DFT results

| crystal | symmetry | system | functional | remark | aluminum-27 A-tensor principal value closest to zero [MHz] | aluminum-27 A-tensor principal value ranked second by magnitude [MHz] | principal ²⁷Al hyperfine coupling of largest magnitude [MHz] |
|---|---|---|---|---|---|---|---|
| θ-alumina | C2/m, #12 | Mg(Al)-Mg(Al) pair, charge 0, spin 1, on the Al site with 6 O at a mean 1.93 Å and the Al site with 6 O at a mean 1.93 Å, about Ci symmetry, nucleus: Al with 4 O at 1.73 to 1.82 Å, 1.82 Å from the atom with the most spin, mean of 2 alike | HSE06 | the isotropic part lacks core polarization | -9.96 | -12.1 | -12.2 |